According to r²SCAN + dilute-defect thermodynamics with r²SCAN vibrations, Hf_Si antisite paired with an Si interstitial in HfSi (hafnium monosilicide) [Pnma] (lowest-energy configuration found) (remark: not checked against measurements) has a log10 of the equilibrium defect concentration per lattice site at 400 °C in the stoichiometric crystal of -56.1, a log₁₀ of the thermal-equilibrium defect concentration per lattice site at 400 °C for an 0.2 at.% Hf excess of -42.1 and a log₁₀ of the thermal-equilibrium defect concentration per lattice site at 400 °C for an 0.2 at.% Si excess of -66.7.

According to ωB97M-V//ωB97X-D3(BJ), the gas-phase electron-impact dissociative ionization e + HfCl₃(NC₄H₈) → HfCl₂(NC₄H₈)⁺ + Cl + 2e (ligand: pyrrolidino) (remark: not checked against measurements) has a 0 K thermochemical limit for the reaction of 12.02 eV.

According to r²SCAN+rVV10, an N atom (bonded to 2 H, and to 2 Ta of the surface) of intact adsorbed NH2 on uncovered, distorted (100) face of TaN in its cubic phase (coverage 0.65 × 10¹⁴ cm⁻²) (remark: the thin slab distorts; the surface is metastable, as it has a lower form) has a d(N–H) of 1.01 Å, an adsorbate–surface N–Ta bond length of 2.26 Å and a Δz above the uppermost heavy atom of the adsorbate-free surface of 1.3 Å.

According to HSE06, the point defect F_Se in 2H-molybdenum(IV) selenide [P6₃/mmc] has a nearest-neighbor F-Mo distance (charge state 0) of 2.14 Å and a magnitude of the F displacement from its lattice site for defect charge 0 of 0.47 Å.

According to r²SCAN, an added Ni atom in a-SiO₂ (q = +1, midgap Fermi level, mean over the most stable site in each supercell) (remark: not checked against measurements; a learned potential made the glass) has a dissolution energy relative to bulk Ni of 2.43 eV and a formation energy with μ_Ni set to the energy of an isolated Ni atom of -2.16 eV.

At the PBEsol + Boltzmann transport with a constant relaxation time level, hcp rhenium [P6₃/mmc] (r2SCAN-relaxed structure) (remark: the same calculation in r2SCAN missed its lab check on Hall coefficients for a constant mean free path; the lattice has imaginary phonons at 295 K in one or more functionals) shows an ordinary low-field Hall coefficient RH for B ∥ a at 295 K (negative for electrons) of 1.06 ×10⁻¹⁰ m³/C, an ordinary Hall coefficient R0 in the low-field limit (T = 295 K, H ∥ c, negative for electrons) of 2.04 ×10⁻¹⁰ m³/C and an ordinary ⟨RH⟩ (295 K, B → 0, orientation average) of 1.38 ×10⁻¹⁰ m³/C.

At the scalar-relativistic r²SCAN level, an isolated pair of neutral Mo atoms (lowest electronic state found, relative to the separate atoms) (remark: not checked against measurements) shows a potential energy of interaction with the atoms 1.3 Å apart of 33.85 eV, a potential energy of interaction with the atoms 1.4 Å apart of 17.63 eV, a potential energy of interaction with the atoms 1.5 Å apart of 7.981 eV, a potential energy of interaction with the atoms 1.6 Å apart of 2.481 eV, a potential energy of interaction with the atoms 1.8 Å apart of -1.771 eV and a potential energy of interaction with the atoms 2 Å apart of -2.499 eV.

At the HSE06 level, free-standing monolayer h-BN (remark: the conduction band edge is a weakly bound state) shows a calculated forbidden energy gap of 5.67 eV.

At the LAK on r²SCAN geometries level, the F-43m InP host with carbon incorporated at 3.7% of the phosphorus lattice positions (7.3×10²⁰ cm⁻³) (neutral dopants in a periodic supercell, lattice constants fixed at the undoped r2SCAN+rVV10 values, without SOC) (remark: not checked against measurements) shows a shift with doping of the lowest-lying state of the split conduction band minimum (CBM) of -0.120 eV, a spectral weight of the lowest level of the split conduction band edge of 90 %, an energy shift on doping of the second-lowest component of the split conduction band minimum of 0.603 eV and a spectral weight (split conduction band edge, 2nd-lowest level) of 9 %.

According to rev-vdW-DF2, CH₂C* → CH₂* + C* on the Si/Ti-terminated C54-TiSi₂(131) surface (a < b < c) has a dTS(C–C) of the breaking bond of 2.17 Å, an absolute value of the transition-state imaginary frequency, frozen slab of 321 cm-1, a Bader charge on the adsorbate in the transition state (net) of -2.57 e and a ΔE_ZPE‡ for the forward reaction of -0.09 eV.

At the r²SCAN ΔSCF level, an In atom (with a share of the trapped electrons; neighbours O at 2.12, 2.21, 2.24 and 2.42 Å; nearest metal In at 2.77 Å; 4.03 Å from the defect) at interstitial H (charge -1; as a hydroxyl; nearest metals Zn at 2.4 Å, Zn at 2.4 Å, Ga at 2.5 Å, In at 2.9 Å and Ga at 2.9 Å) in a-InGaZnO₄ at a low density of 5.53 g/cm³ (remark: not checked against measurements; a learned potential made the glass; metals trap two of the electrons, and in HSE06 such forms are almost never as stable as charge +1; includes a lasting rearrangement of the glass; without the cell's charged background, about 0.2 eV higher per unit of positive charge) shows an EB(In 3d) − ⟨EB(In 3d, defect-free film)⟩ of -0.24 eV.

At the PBE0-D3(BJ)//ωB97X-D3(BJ) level, the gas-phase ligand exchange CuI + SiH3N(CH3)2 → Cu(N(CH3)2) + SiH3I (remark: not checked against measurements) shows a ΔrH(298 K) of 157.6 kJ mol⁻¹.

According to ωB97M(2)//PBE0-D3(BJ), the gas-phase reaction Be(OMe)2 → BeH(OMe) + HCHO (remark: not checked against measurements) has a ΔH_rxn at 298 K of 212.4 kJ mol⁻¹.

According to r²SCAN with HSE06 band edges, the point defect Sb_C in 3C-carborundum [F4̄3m] (each chemical potential set to the energy per atom of the pure element) (remark: not converged with the cell's size; not checked against measurements) has a defect formation energy at mid-gap of 6.51 eV and a thermodynamically stable charge state at EF = E_VBM + Eg/2 of 1 e.

At the HSE06 ΔSCF on r²SCAN geometries level, an O atom (of a hydroxyl; neighbours Zn at 2.08 Å (which has 4 O), In at 2.18 Å (5 O), In at 2.35 Å (6 O); H at 0.985 Å; 0.99 Å from the defect) at interstitial H (charge +1; as a hydroxyl; nearest metals In at 2.5 Å, In at 2.7 Å, Zn at 2.7 Å, In at 2.9 Å and In at 3.1 Å) in amorphous In-Ga-Zn-O (In:Ga:Zn = 10:1:1) (remark: a learned potential made the glass; without the cell's charged background, about 0.2 eV higher per unit of positive charge) shows an EB(O 1s) − ⟨EB(O 1s, defect-free film)⟩ of 1.93 eV.

At the scalar-relativistic CCSD(T) level, a single gas-phase pair of neutral P and Rh atoms (state: lowest found, energy reference: free atoms) (remark: not checked against measurements) shows a potential energy of interaction with the atoms 0.2 Å apart of 12000.7 eV, a potential energy of interaction with the atoms 0.25 Å apart of 7357.3 eV, a potential energy of interaction with the atoms 0.3 Å apart of 4853.0 eV, a potential energy of interaction with the atoms 0.35 Å apart of 3383.0 eV, a potential energy of interaction with the atoms 0.4 Å apart of 2387.5 eV and a potential energy of interaction with the atoms 0.45 Å apart of 1703.6 eV.

According to r²SCAN ΔSCF on r²SCAN+rVV10 geometries, a Cl atom (bonded to Cl, and to N of the surface) of intact adsorbed Cl2 on amorphous Si₃N₄ bearing 4.3 NH₂ groups and 4.3 NH groups per square nanometer (coverage 0.86 × 10¹⁴ cm⁻²) (remark: not checked against measurements; one small patch, and a learned potential made the glass; the surface is metastable, as it has a lower form) has a ΔBE_initial(Cl 2p3/2) vs Cl bonded to Cl in gas-phase Cl₂ of -1.81 eV.

According to PBE0-D3(BJ)//ωB97X-D3(BJ), Mo(CO)₅ + CH₃OH → MoH(CH₃O)(CO)₅ (gas phase, oxidative addition) (remark: the same calculation in ωB97M-V missed its lab check on activation energies) has a ΔH‡(298 K) relative to separated reactants on the singlet surface of 102.5 kJ mol⁻¹.

According to r²SCAN+rVV10, a 6-atom bismuth cluster on oxygen-covered Ru(0001) (1/4 monolayer, hcp hollows, 2×2) (lowest-energy flat-lying configuration) (remark: the slab's magnetism may be an artefact; the flat form isn't level) has a shortest intracluster Bi–Bi distance of 3.24 Å, a nearest-neighbor distance to a surface O atom of 2.23 Å, a Q_Bader of the cluster of 1.36 e, a Hirshfeld-partitioned net spin moment on the supported cluster of 0.0 Bohr magnetons and a cluster–substrate binding energy excluding the relaxation of the detached cluster (positive = bound) of 12.84 eV.

At the HSE06 level, the point defect Hᵢ in B-niobia [C2/c] (each chemical potential set to the energy per atom of the pure element) (remark: a lower state may be missing; not checked against measurements) shows a defect formation energy at mid-gap of -1.24 eV, a thermodynamically stable charge state at EF = E_VBM + Eg/2 of 1 e, a ΔEf(q = +1) with the Fermi energy at the VBM of -3.33 eV and a ΔEf(q = 0) with the Fermi energy at the VBM of 0.33 eV.

At the optB88-vdW//rev-vdW-DF2 level, CCHCHCHCCHC adsorbed on Rh(211) (remark: the same calculation in rev-vdW-DF2 missed its lab check) shows a formation energy (reference species: CH₄(g), H₂(g)) of 6.59 eV.

According to r²SCAN on r²SCAN+rVV10 geometries, an N atom (bonded to O, and to Ti of the surface) of intact adsorbed NO on pristine TiN (100) facet (coverage 0.86 × 10¹⁴ cm⁻²) has a net Bader charge of the nitrogen atom in the ground state of -0.42 e, a q_Bader(N) with the core hole (hole charge included) of -0.59 e and a Bader electrons gained by the adsorbate upon core-hole creation (overestimates the charge transfer) of 0.96.

At the a mean-field microkinetic model on RPBE//rev-vdW-DF2 (worse than guessing on published processes) level, thermal ALD of CuAl2 on Al-terminated θ-CuAl2(001) from [Cu(Me-amd)]2, then Al(CH3)3 (doses: 10 Pa for 2 s then 100 Pa for 10 s, with 5 s purges, Me-amd: N,N'-dimethylacetamidinate) (remark: this model missed its lab check; growth from the precursor alone may be false; the precursor already loosens a ligand as it lands; the model has no sink for the precursor's carbon, so any that stays limits growth; saturation is unsure, as dense layers rebuild the surface; no growth of CuAl2, with solid C favoured; that may be false, as this functional puts deposition too far uphill) shows a net areal density of Al atoms added per cycle at 200 °C of 0.00 atoms/nm² and a net areal density of Cu atoms added per cycle at 200 °C of 0.00 atoms/nm².

According to r²SCAN+rVV10, initially bare Ge(100), with buckled dimers (p(2×2)), after adsorbing 6.3 HBr per nm² (1.28 nm² cell) (remark: a rebuilt layer, which a real surface needn't reach) has a mean Bader charge before the modification (lifted surface Ge bonded to 1 Br and 2 H of the added atoms) of 0.03 e and a mean Bader charge after the modification (lifted surface Ge bonded to 1 Br and 2 H of the added atoms) of 1.10 e.